Computed values

Formula; Space group; Case; Method; Remark; ⁶⁹Ga principal hyperfine coupling constant (smallest in magnitude) [MHz]; ⁶⁹Ga A-tensor eigenvalue of intermediate magnitude [MHz]; Gallium-69 hyperfine parameter along the principal axis of strongest coupling [MHz]
β-Ga2O3; C2/m; Fe on Ga's site next to Zn on Ga's site, charge 0, spin 2, on the Ga site with 4 O at a mean 1.84 Å and the Ga site with 6 O at a mean 2.00 Å, about C1 symmetry, nucleus: Ga with 6 O at 1.92 to 2.06 Å, 3.07 Å from the atom with the most spin; hybrid DFT (HSE06); the isotropic part lacks core polarization; 9.08; 9.15; 12.5
GaN; -; Al_Ga–Ca_Ga, charge 0, spin 1/2, about C1 symmetry, nucleus: Ga with 4 N at 1.93 to 1.95 Å, 3.38 Å from the atom with the most spin; hybrid DFT (HSE06); the isotropic part lacks core polarization; -10.3; -11.7; -12.1